Calculations on the Σ9 (7 7 10)/(-1 -1 14)[1-10] asymmetric tilt grain boundary in bcc W with DFT-PBEsol (remark: not checked against measurements) yield a work of separation per unit area of 5.33 J/m².